First-principles data

compound  case  method  remark  result
Ta(NMe2)5 adsorbed on hydroxylated monoclinic HfO2(-111), with 2.3 terminal OH and 2.3 bridging OH per nm²  adsorbed as the whole molecule, 0.76 per square nanometre  HSE06-D3//r2SCAN+rVV10  not checked against measurements; at best metastable, as a reacted form is lower in r2SCAN+rVV10  adsorption energy E_ads (negative = exothermic) -1.71 eV
Ti(NMe2)4 adsorbed on Si(100)-(2×1), with one F on each dimer atom  adsorbed as the whole molecule, 0.85 per square nanometre  RPBE-D3//r2SCAN+rVV10  not checked against measurements; partly dissociated, with a bond stretched by over 18%; at best metastable, as a reacted form is lower in r2SCAN+rVV10  adsorption energy E_ads (negative = exothermic) -0.89 eV
AlHCl2 adsorbed on the Ni(111) surface  -  r2SCAN+rVV10//rev-vdW-DF2  the same calculation in rev-vdW-DF2 missed its lab check; some starts fell apart, so it may be short-lived  E_ads (negative if bound) -2.13 eV; formation energy referenced to solid Al and gas-phase HCl and H2 -3.81 eV
HfCl4 adsorbed on β-Si3N4(0001) with 6.0 OH and 6.0 NH per nm²  coverage 0.67 per nm², intact  ωB97M-V//r2SCAN+rVV10  not checked against measurements; the surface is metastable, as it has a lower form; a bond of the surface opens  adsorption energy E_ads (negative = exothermic) -1.57 eV
SiH(NMe2)3 adsorbed on bare anatase TiO2(101)  adsorbed as the whole molecule, 0.86 per square nanometre  ωB97M-V//r2SCAN+rVV10  not checked against measurements; at best metastable, as a reacted form is lower in r2SCAN+rVV10  adsorption energy E_ads (negative = exothermic) -1.61 eV
CF3COOH on p(2×2)-O/Ir(111), 0.25 ML O in fcc hollows  adsorbed as the whole molecule, 0.98 per square nanometre  r2SCAN+rVV10  not checked against measurements; at best metastable, as a reacted form is lower in r2SCAN+rVV10; a bond of the surface opens  adsorption energy E_ads (negative = exothermic) -1.20 eV
SiCl4 adsorbed on AlN(10-10) carrying a single OH on every top-layer Al and a single H on every top-layer N  adsorbed as the whole molecule, 1.08 per square nanometre  rev-vdW-DF2//r2SCAN+rVV10  not checked against measurements; the surface is metastable, as it has a lower form; at best metastable, as a reacted form is lower in r2SCAN+rVV10  adsorption energy E_ads (negative = exothermic) -0.43 eV
SiMe3(OMe) adsorbed on fluorinated α-Al2O3(0001), with 15.3 bridging F per nm²  adsorbed as the whole molecule, 0.73 per square nanometre  RPA+rSE@PBEsol//r2SCAN+rVV10  not checked against measurements  adsorption energy E_ads (negative = exothermic) -0.35 eV
SiCl2 on α-cristobalite SiO2(101) with 4.9 single silanols per nm²  adsorbed as the whole molecule, 0.61 per square nanometre  r2SCAN+rVV10  this method missed its lab check; at best metastable, as a reacted form is lower in r2SCAN+rVV10  adsorption energy E_ads (negative = exothermic) -0.87 eV
C2H2(ads) on the mixed Sc–Si termination of ScSi(010) (unit cell edges c < a < b)  -  optB88-vdW//rev-vdW-DF2  the same calculation in rev-vdW-DF2 missed its lab check; the program warned about an electronic state  E_ads (negative if bound) -2.05 eV; formation energy w.r.t. CH4(g) + H2(g) 2.38 eV
HBr bound to hydroxylated bixbyite-phase In2O3(111), areal density of bridging OH 3.4/nm²  adsorbed as the whole molecule, 0.56 per square nanometre  HSE06-D3//r2SCAN+rVV10  not checked against measurements; at best metastable, as a reacted form is lower in r2SCAN+rVV10  adsorption energy E_ads (negative = exothermic) -0.39 eV
SiH3Cl adsorbed on hydroxylated monoclinic ZrO2(-111), with 4.5 bridging OH per nm²  coverage 0.75 per nm², intact  HSE06-D3//r2SCAN+rVV10  not checked against measurements; a bond of the surface opens  adsorption energy E_ads (negative = exothermic) -1.89 eV
CH2CHNH2 adsorbed on Al/Ni-terminated NiAl(110)  -  optB88-vdW//rev-vdW-DF2  the same calculation in rev-vdW-DF2 missed its lab check  E_ads (negative if bound) -0.80 eV; formation energy taking CH4(g), NH3(g) and H2(g) as reference states 1.96 eV
SiH3F adspecies on the Si termination of NiSi2(111)  -  RPBE//rev-vdW-DF2  the same calculation in rev-vdW-DF2 missed its lab check  E_ads (negative if bound) 0.10 eV; formation energy taking HF(g), SiH4(g) and H2(g) as reference states -0.88 eV
TiBr4 adsorbed on Si-terminated C49-TiSi2(021) (axes a < c < b)  -  rev-vdW-DF2  this method missed its lab check; some starts fell apart, so it may be short-lived  E_ads (negative if bound) -0.54 eV; formation energy referenced to solid Ti and gas-phase HBr and H2 -5.42 eV
SiH4 on clean Ta-terminated θ-TaN(0001)  adsorbed as the whole molecule, 1.12 per square nanometre  r2SCAN+rVV10  this method missed its lab check; the surface is metastable, as it has a lower form; at best metastable, as a reacted form is lower in r2SCAN+rVV10  adsorption energy E_ads (negative = exothermic) -3.30 eV
1,3-dimethylimidazol-2-ylidene adsorbed on Mo(110), with half a layer of O in threefold hollows (2×1)  adsorbed as the whole molecule, 0.89 per square nanometre  r2SCAN+rVV10  not checked against measurements  adsorption energy E_ads (negative = exothermic) -1.94 eV
TiCl4 adsorbed on N/Ti-terminated TiN(100)  -  rev-vdW-DF2  this method missed its lab check  E_ads (negative if bound) -3.84 eV; formation energy referenced to solid Ti and gas-phase HCl and H2 -8.64 eV
thiophene adsorbed on Si0.5Ge0.5(100)-(2×1), with one H on each dimer atom  adsorbed as the whole molecule, 0.82 per square nanometre  r2SCAN+rVV10  not checked against measurements; one random arrangement of the alloy  adsorption energy E_ads (negative = exothermic) -0.31 eV
MeSH adsorbed on bare RuO2(110)  coverage 0.85 per nm², intact  r2SCAN+rVV10  this method missed its lab check; the slab's magnetism is unchecked; the slab's magnetism is probably much exaggerated; at best metastable, as a reacted form is lower in r2SCAN+rVV10  adsorption energy E_ads (negative = exothermic) -1.80 eV
atomic O adsorbed on hydroxylated bixbyite Y2O3(111), with 3.1 bridging OH per nm²  coverage of 0.52 × 10¹⁴ cm⁻²  HSE06-D3//r2SCAN+rVV10  not checked against measurements; a bond of the surface opens  adsorption energy E_ads (negative = exothermic) -2.84 eV; E_ads (vs. ½ O2) -0.13 eV
MoO2Cl2 adsorbed on 4H-SiC(0001), with one H on each top Si atom  coverage 1.02 per nm², intact  r2SCAN+rVV10  not checked against measurements  adsorption energy E_ads (negative = exothermic) -0.30 eV
C2H6 adsorbed on single-layer MoS2 without a substrate  adsorbed as the whole molecule, 0.72 per square nanometre  rev-vdW-DF2//r2SCAN+rVV10  not checked against measurements  adsorption energy E_ads (negative = exothermic) -0.19 eV
SiO adsorbed on the W(110) surface  -  optB88-vdW//rev-vdW-DF2  the same calculation in rev-vdW-DF2 missed its lab check  E_ads (negative if bound) -3.30 eV; formation energy taking H2O(g), SiH4(g) and H2(g) as reference states -2.07 eV
WF6 adsorbed on the clean Ru(0001) surface  adsorbed as the whole molecule, 0.99 per square nanometre  RPA@PBEsol//r2SCAN+rVV10  not checked against measurements  adsorption energy E_ads (negative = exothermic) -0.63 eV
CH3CH2CH3 adspecies on the Al termination of Al3Ti(110)  -  RPBE//rev-vdW-DF2  the same calculation in rev-vdW-DF2 missed its lab check  E_ads (negative if bound) 0.11 eV; formation energy w.r.t. CH4(g) + H2(g) 1.72 eV
adsorbed H atom on the bare (110) surface of InAs  coverage of 0.64 × 10¹⁴ cm⁻²  RPBE-D3//r2SCAN+rVV10  the same calculation in r2SCAN+rVV10 missed its lab check  adsorption energy E_ads (negative = exothermic) -1.76 eV; E_ads (vs. ½ H2) 0.52 eV
C2H4 adsorbed on aluminum-terminated RuAl(100) after deposition of 9.3 at./nm² of aluminum  in-plane cell area 1.07 nm²  r2SCAN+rVV10//rev-vdW-DF2  the same calculation in rev-vdW-DF2 missed its lab check on clean surfaces  E_ads (negative if bound) -1.21 eV; change in adsorption energy relative to the clean surface (positive = weaker binding) -0.40 eV